First-principles data

polar Pca2₁ phase of Hf0.5Zr0.5O2 with 12.5 cat.% Nd and compensating vacancies on 3.12% of O sites, unstressed, one Hf14Zr14Nd4O62 special quasi-random structure, single-domain, long axis labelled 1, positive 3 along the polarization relative to the fluorite parent phase | GGA-PBEsol (remark: not checked against measurements) | piezoelectric constant d33 -1.8 pm/V | piezoelectric constant d31 1.7 pm/V | piezoelectric constant d32 -3.0 pm/V | piezoelectric constant d15 4.0 pm/V | piezoelectric constant d24 11.1 pm/V | piezoelectric constant d33,f of a clamped film (along c) -2.36 pm/V
Ti-substituted wurtzite ZnO (cation-site fraction 4.17%) with compensating cation vacancies (cation-site fraction 4.17%), unstressed single-domain crystal, disorder represented by a single Zn44Ti2O48 quasirandom cell | HSE06 hybrid DFT (remark: the same calculation in r2SCAN+rVV10 missed its lab check) | piezoelectric constant d33 11.6 pm/V | piezoelectric constant d31 -5.5 pm/V | piezoelectric constant d15 -9.6 pm/V | piezoelectric constant d33,f of a clamped film (along c) 6.36 pm/V